Simulation summary

β-LiPb by revPBE -> density of states within about 0.2 eV of the Fermi level 0.367 states/eV per atom, mean Fermi velocity 13.29 10⁵ m/s
beta-germanium nitride, started as P63/m by PET-OMAD-S (machine-learned potential) -> volume 12.4 Å³ per atom
chalcopyrite LiInSe2 [I-42d] by PBE+D3(BJ) -> volume 25.7 Å³ per atom
Mg₂Zn₃O₅ [R3m] by LDA (remark: doubtful: it includes the strain energy of another functional's geometry) -> energy of formation -2.17 eV per atom